Computed values

When the band of the O-H stretch of OH bonded to three Y (2 modes per cell) at the reacting site before the step O-H* + MoO2Cl2 → O-MoO2Cl* + HCl on hydroxylated bixbyite Y2O3(111), with 3.1 bridging OH per nm² (1.9 nm² cell) is calculated with GGA-PBEsol (remark: such values missed their lab check in r2SCAN+rVV10), the harmonic vibrational frequency (intensity-weighted average) is 3719 cm-1.

We ran r²SCAN+rVV10 on the band of the rock of CH3 bonded to O (6 modes per cell) at the reacting site after the step O-H* + Si(nPr)(OMe)3 → O-Si(OMe)3* + C3H8 on hydroxylated α-cristobalite SiO₂(101) (single silanols, 4.9 OH/nm²) (1.6 nm² surface cell) (remark: such values missed their lab check in r2SCAN+rVV10; the product may have lower forms) and found that its harmonic vibrational frequency (intensity-weighted average) is 1204 cm-1 and its harmonic wavenumber with deuterium substituted for hydrogen is 929 cm-1.

When a complex of Al replacing Hf and S replacing O (Al_Hf–S_O) in monoclinic hafnium dioxide (charge +3, at a 3-fold site of O, C1 symmetry, local vibrational mode: the highest of 2, mainly a stretch of O-S) is calculated with PBEsol at r²SCAN's lattice (remark: its lab check passed, but had no case like this), the harm. freq. is 914 cm-1.

We ran r²SCAN+rVV10 on a loss peak (mostly the O-H stretch of OH bonded to Hf; the lower in wavenumber of 2 such) in the infrared difference spectrum (after less before, reacting groups only, field normal to the surface, 20 cm-1 line width) of the step O-H* + O-Hf(OH)3* → (O)2Hf(OH)2* + H2O (earlier: HfCl4 binds at O-H and loses Cl as HCl, then H2O replaces the grafted group's Cl with OH, releasing HCl (three times)) on hydroxylated (0001) surface of α-Al₂O₃ at a bridging OH coverage of 15.3 nm⁻² (1.4 nm² surface cell) (remark: such values missed their lab check in r2SCAN+rVV10; the product may have lower forms) and found that its harm. freq. is 3837 cm-1.